GFN1-xTB (tight binding) run on WSSe (space group P-6m2), -2% biaxial strain in the (0001) plane finished: elastic strain energy = 9.883 meV per atom, mean in-plane stress σ∥ (positive = tensile) = -4.700 GPa
GGA-PBEsol run on ThO2 (space group Fm-3m), +1.8% shear strain between [001] and [110] finished: elastic strain energy = 1.145 meV per atom, stress in shear = 1.423 GPa
GFN1-xTB (tight binding) run on MoW3S3Se5 (space group Cm), -0.8% biaxial strain in the (100) plane finished: elastic strain energy = 1.471 meV per atom, mean in-plane stress σ∥ (positive = tensile) = -1.646 GPa
SevenNet-l3i5 (machine-learned potential) run on MoWGe2Si2 (space group Cm), -3% biaxial strain in the (010) plane finished: elastic strain energy = 26.37 meV per atom, mean in-plane stress σ∥ (positive = tensile) = -10.12 GPa
GGA-PBEsol run on cubic perovskite TiBaO3, +3% uniaxial strain along [111], other dimensions held finished: elastic strain energy = 11.67 meV per atom, σ_uniaxial (tensile > 0) = 9.664 GPa
PET-OMat-S+D3(BJ) (machine-learned potential) run on WZ InP, -1% biaxial strain in the (11-20) plane finished: elastic strain energy = 1.857 meV per atom, mean in-plane stress σ∥ (positive = tensile) = -1.181 GPa
PET-MAD-S 1.6 (machine-learned potential) run on B2 AuZn (space group Pm-3m), +1% biaxial strain in the (001) plane finished: elastic strain energy = 0.196 meV per atom, mean in-plane stress σ∥ (positive = tensile) = 0.218 GPa
PBE+D3 run on In2Zn3S6 (space group P3m1), +3.6% biaxial strain in the (0001) plane, other dimensions held finished: elastic strain energy = 25.31 meV per atom, mean in-plane stress σ∥ (positive = tensile) = 4.827 GPa
PET-MAD-S 1.6 (machine-learned potential) run on Sc3Ga5BAl3N12 (space group P31m), -3% biaxial strain in the (10-10) plane, other dimensions held finished: elastic strain energy = 28.91 meV per atom, mean in-plane stress σ∥ (positive = tensile) = -14.43 GPa
PET-MAD-S 1.6+D3(BJ) (machine-learned potential) run on NbTaK2O6 (space group P4mm), -1.6% biaxial strain in the (001) plane finished: elastic strain energy = 7.264 meV per atom, mean in-plane stress σ∥ (positive = tensile) = -5.726 GPa
r²SCAN run on BSb, free-standing 2D crystal, +3.6% biaxial strain in its plane finished: elastic strain energy = 57.33 meV per atom, average in-plane stress σ2D (+ tensile, − compressive) = 3.987 N/m
MEAM (force field) run on CuCo7 (space group C2/m), -0.5% uniaxial strain along [001] finished: elastic strain energy = 0.158 meV per atom, σ_uniaxial (tensile > 0) = -0.914 GPa
GGA-PBE run on ordered Hf0.25Zr0.75O2 (space group Amm2), -3% uniaxial strain along [001] finished: elastic strain energy = 9.288 meV per atom, σ_uniaxial (tensile > 0) = -8.803 GPa
PET-OMAD-S+D3(BJ) (machine-learned potential) run on InSc3O6 (space group R3), -1% biaxial strain in the (0001) plane finished: elastic strain energy = 2.483 meV per atom, mean in-plane stress σ∥ (positive = tensile) = -3.418 GPa
SevenNet-0+D3(BJ) (machine-learned potential) run on CsKCl2 (space group R-3m), +1% biaxial strain in the (0001) plane finished: elastic strain energy = 0.487 meV per atom, mean in-plane stress σ∥ (positive = tensile) = 0.209 GPa
GGA-PBE run on Y2HfGeO7 (space group Cm), +1.6% uniaxial strain along [010], other dimensions held finished: elastic strain energy = 1.697 meV per atom, σ_uniaxial (tensile > 0) = 2.205 GPa
GGA-PBEsol run on AgNa3S2 (space group Ibam), +1% biaxial strain in the (001) plane finished: elastic strain energy = 0.589 meV per atom, mean in-plane stress σ∥ (positive = tensile) = 0.524 GPa
CHGNet 0.3.0 (machine-learned potential) run on Zr2LaKO6 (space group Pmma), +1.5% biaxial strain in the (001) plane, other dimensions held finished: elastic strain energy = 5.804 meV per atom, mean in-plane stress σ∥ (positive = tensile) = 4.196 GPa
MACE-MPA-0 (machine-learned potential) run on AuAg9In2 (space group P4/mmm), +2.4% biaxial strain in the (100) plane finished: elastic strain energy = 3.197 meV per atom, mean in-plane stress σ∥ (positive = tensile) = 1.034 GPa
rigid-ion Morse (force field) run on tetragonal ZrO2, +3% uniaxial strain along [110], other dimensions held (remark: doubtful) finished: elastic strain energy = 19.76 meV per atom, σ_uniaxial (tensile > 0) = 18.72 GPa
GGA-PBE run on ordered RuGe0.75Si0.25 (space group R3), +2% biaxial strain in the (0001) plane finished: elastic strain energy = 12.63 meV per atom, mean in-plane stress σ∥ (positive = tensile) = 7.005 GPa
GGA-PBEsol run on ideal β-cristobalite GeO2, -2% biaxial strain in the (110) plane (remark: doubtful) finished: elastic strain energy = 9.250 meV per atom
GGA-PBEsol run on SnSi2O6 (space group C2), +1.5% biaxial strain in the (001) plane, other dimensions held finished: elastic strain energy = 0.872 meV per atom, mean in-plane stress σ∥ (positive = tensile) = 0.915 GPa
GGA-PBE run on GaInAsSb (space group R3m), +2% biaxial strain in the (10-10) plane (remark: doubtful: it includes the strain energy of another functional's geometry) finished: elastic strain energy = -4.412 meV per atom